First-principles data

4H-SiC [P6₃mc], Mn in an interstitial position | hybrid DFT (HSE06) (remark: a lower state may be missing; a charge may not be stable; this method missed its lab check on levels) | zero-phonon transition energy for hole capture by the q = -1 defect: 2.74 eV | Franck–Condon shift for hole capture at charge -1: 0.37 eV | mean energy of the phonons coupled to hole capture by a centre of charge -1: 87 meV | Huang–Rhys factor (lower bound) for hole capture in the -1 charge state: 4.3 | classical barrier height E_b for nonradiative h⁺ capture at q = -1: 3.80 eV | peak emission energy E_em for hole capture at charge -1 (if radiative): 2.37 eV